{"formula": "Hg2O4S", "sg": "P2/c", "case": "(001)-plane biaxial strain: -2%", "xc": "PET-OMat-S+D3(BJ) (machine-learned potential)", "energy relative to the unstrained cell [meV/atom]": 2.100, "mean in-plane stress, positive in tension [GPa]": -0.913}